Simulation summary

When a W–Si defect pair (W_Hf–Si_Hf) in monoclinic HfO2 [P2_1/c] (net magnetization 1 μB (q = -1), 2 μB (q = -2), metastable geometry for q = -2) is calculated with HSE06 + one-dimensional multiphonon theory (remark: may be a broken-symmetry spin state; such values missed their lab check badly, and real capture can be far faster), the direct multiphonon electron capture cross-section at 300 K, charge state -1 is 9.6e-17 cm², the direct multiphonon electron capture cross-section at 150 K, charge state -1 is 2.3e-17 cm², the direct multiphonon electron capture cross-section at 450 K, charge state -1 is 1.8e-16 cm², the electron capture coefficient C_n at 300 K by direct multiphonon capture, initial charge state -1 is 8.9e-10 cm³/s and the activation energy of the electron capture cross-section near 300 K, charge state -1 is 0.04 eV.
We ran r2SCAN+rVV10 on the band of the bend of NH bonded to Al and Hf (mixed with the antisymmetric Al-N stretch of NH bonded to three Al; the lower in wavenumber of 2 such; one mode per cell) at the reacting site before the step N-H* + N-Hf(NH2)3* → (N)2Hf(NH2)2* + NH3 (earlier: HfCl4 binds at N-H and loses Cl as HCl, then NH3 replaces the grafted group's Cl with NH2, releasing HCl (three times)) on AlN(10-10) fully covered with Al–NH2 and N–H groups (one adsorbate per top-layer Al or N) (simulation cell of 0.9 nm²) (remark: less sure, as it couples to atoms that were held) and found that its share of the assigned vibration in the band is 30 %.